crystal  space group  case  functional  remark  density of states within about 0.4 eV of the Fermi energy [states/eV per atom]
Co2Si-type Ni2Ge  -  -  PBEsol  -  0.497
NbW2MoSe8  Pmm2, no. 25  under biaxial strain of -2.25% in the (010) plane  PBEsol  doubtful  0.287